DFT results

DFT-LDA run on CaMg2NBi (space group P4/mmm) (remark: doubtful: the cell and its end members may not have kept one structure) finished: mixing enthalpy with respect to Pm-3m Ca3NBi and Pm-3m Mg3NBi = 6.964 meV/atom